Computed values

With r2SCAN+rVV10, we obtain for TiMoS2Te2 [P-6m2, #187] a density of 5.749 g/cm³, a mean distance to the nearest neighbour of 2.591 Å, a lattice constant a of 3.439 Å, a lattice constant c of 13.06 Å and a mean distance from the Ti site to its 6 nearest neighbours of 2.473 Å.
Calculations on Hf3ZrSi2Te2 [P3m1] with r²SCAN yield a density of 8.973 g/cm³, a mean distance to the nearest neighbour of 2.708 Å, a lattice constant a of 3.898 Å, a lattice constant c of 13.20 Å and a mean distance from the Si site to its 6 nearest neighbours of 2.623 Å.